DFT results

| compound | space group | case | functional | remark | principal component of A(¹⁴N) with the smallest absolute value [MHz] | principal component of A(¹⁴N) with the second-largest magnitude [MHz] | largest-magnitude principal component of the nitrogen-14 hyperfine interaction [MHz] | core-polarization correction to the ¹⁴N Fermi-contact hyperfine coupling [MHz] |
|---|---|---|---|---|---|---|---|---|
| beta-Si3N4 | P63/m | Mg on Si's site next to interstitial H, charge 0, spin 1/2, about Cs symmetry, nucleus: N with 2 Si at 1.73 to 1.74 Å and 1 Mg at 1.94 Å, with the most spin | HSE06 | - | -12.1 | -12.3 | 93.3 | -34.6 |
| gallium(III) nitride (GaN) | - | substitutional manganese impurity at the gallium site, charge 0, spin 2, about C3v symmetry, nucleus: N with 3 Ga at 1.92 to 1.96 Å and 1 Mn at 2.00 Å, 2.0 Å from the atom with the most spin, mean of 3 alike | HSE06 | - | 1.25 | 2.68 | 4.03 | -0.33 |
| aluminium nitride (AlN) | - | hydrogen interstitial defect, charge 0, spin 1/2, about C3v symmetry, nucleus: N with 4 Al at 1.88 to 1.90 Å, 2.33 Å from the atom with the most spin, mean of 3 alike | HSE06 | this charge is never the stable one | 4.99 | 5.06 | 13.9 | -2.64 |